{"compound": "Cu₂Mn₃Ti(PO₄)₆", "space_group": "P1", "method": "r2SCAN+U", "mean Cu Bader volume [Å³]": 10.7, "mean Mn Bader volume [Å³]": 7.5, "mean Ti Bader volume [Å³]": 6.7, "mean P Bader volume [Å³]": 2.8, "mean O Bader volume [Å³]": 14.8}
{"compound": "TiRhAuZn", "space_group": "P4mm", "method": "DFT (r2SCAN)", "mean Ti Bader volume [Å³]": 9.8, "mean Rh Bader volume [Å³]": 18.4, "mean Au Bader volume [Å³]": 21.0, "mean Zn Bader volume [Å³]": 11.6}
{"compound": "C₁₁H₉N₅O₆", "space_group": "P1̄", "method": "r2SCAN+rVV10", "mean C Bader volume [Å³]": 8.6, "mean H Bader volume [Å³]": 4.7, "mean O Bader volume [Å³]": 16.6, "mean N Bader volume [Å³]": 11.7}
{"compound": "Mg-Rh-Pt compound Mg₆Rh₅Pt", "space_group": "Immm", "method": "DFT (r2SCAN)", "mean Mg Bader volume [Å³]": 5.1, "mean Rh Bader volume [Å³]": 24.1, "mean Pt Bader volume [Å³]": 26.7}
{"compound": "La₆Ge₃S₁₄", "space_group": "P3", "method": "DFT (r2SCAN)", "mean La Bader volume [Å³]": 20.9, "mean Ge Bader volume [Å³]": 13.5, "mean S Bader volume [Å³]": 27.6}
{"compound": "Sc-Ni-Cu-Ag compound Sc₄NiCu₂Ag", "space_group": "R3̄m", "method": "DFT (r2SCAN)", "mean Sc Bader volume [Å³]": 11.5, "mean Ni Bader volume [Å³]": 23.2, "mean Cu Bader volume [Å³]": 21.8, "mean Ag Bader volume [Å³]": 25.7}
{"compound": "Ca-Pt-Zn compound CaPtZn", "space_group": "Cmcm", "method": "DFT (r2SCAN)", "mean Ca Bader volume [Å³]": 13.9, "mean Pt Bader volume [Å³]": 28.8, "mean Zn Bader volume [Å³]": 16.6}
{"compound": "Zr4Sn", "space_group": "Imma", "method": "DFT (r2SCAN)", "mean Zr Bader volume [Å³]": 20.5, "mean Sn Bader volume [Å³]": 29.7}
{"compound": "La-Cu-Ga compound La₃Cu₂Ga₇", "space_group": "R3̄m", "method": "DFT (r2SCAN)", "mean La Bader volume [Å³]": 22.6, "mean Cu Bader volume [Å³]": 15.4, "mean Ga Bader volume [Å³]": 19.3}
{"compound": "Ca-Cu-Zn compound CaCuZn", "space_group": "C2/m", "method": "DFT (r2SCAN)", "mean Ca Bader volume [Å³]": 14.4, "mean Cu Bader volume [Å³]": 21.8, "mean Zn Bader volume [Å³]": 22.1}
{"compound": "ZnICl", "space_group": "Cmmm", "method": "r2SCAN+rVV10", "mean Zn Bader volume [Å³]": 14.2, "mean I Bader volume [Å³]": 47.1, "mean Cl Bader volume [Å³]": 32.3}
{"compound": "Mg-Rh-Pt compound Mg₆Rh₂Pt", "space_group": "P4₂/mnm", "method": "DFT (r2SCAN)", "mean Mg Bader volume [Å³]": 6.6, "mean Rh Bader volume [Å³]": 40.9, "mean Pt Bader volume [Å³]": 30.9}
{"compound": "C₂H₈AgN₂O₄Re", "space_group": "P1̄", "method": "r2SCAN+rVV10", "mean Ag Bader volume [Å³]": 22.2, "mean Re Bader volume [Å³]": 11.6, "mean C Bader volume [Å³]": 7.4, "mean O Bader volume [Å³]": 17.2, "mean N Bader volume [Å³]": 12.2, "mean H Bader volume [Å³]": 4.5}
{"compound": "Eu-Cu-Al compound Eu₂Cu₅Al₅", "space_group": "Pmmm", "method": "DFT (r2SCAN)", "mean Eu Bader volume [Å³]": 18.9, "mean Cu Bader volume [Å³]": 18.7, "mean Al Bader volume [Å³]": 14.0}
{"compound": "TiS₂ (titanium sulfide)", "space_group": "R3̄m", "method": "r2SCAN+rVV10", "mean Ti Bader volume [Å³]": 8.6, "mean S Bader volume [Å³]": 25.1}
{"compound": "K6Co3Br14", "space_group": "P3", "method": "r2SCAN+U+rVV10", "mean K Bader volume [Å³]": 21.4, "mean Co Bader volume [Å³]": 12.6, "mean Br Bader volume [Å³]": 40.0}